Formula  Symmetry  System  experimental value  Functional  Remark  E_vac − E_CBM [eV]
yttrium(III) selenide (Y2Se3)  No. 166  2D sheet, 1 ML  -  r²SCAN  -  4.66
KLaTi2O6(100) slab  No. 121  t_film = 5.5 Å  -  r²SCAN+rVV10  -  1.79
GeSb2SeTe3  No. 160  2D sheet, 1 ML  -  rev-vdW-DF2  doubtful  4.35
diamond (carbon)  -  (110) slab, 3.8 Å thick hydrogen-passivated film  -  r²SCAN  -  0.70
MgTe  Fm-3m  (110) surface, 4.2 Å film  -  PBE0@PBE  -  2.87
bismuth telluride (Bi2Te3)  No. 166  2D sheet, 1 ML  Bi2Te3 (R-3m): electron affinity 5.2 eV  PBE+D3  -  4.19
MgBrI  No. 156  2D sheet, 3 ML  -  r²SCAN  doubtful  2.44
NaAgClBr(11-20) slab  No. 160  t_film = 8.1 Å  -  HSE06@PBE  -  2.89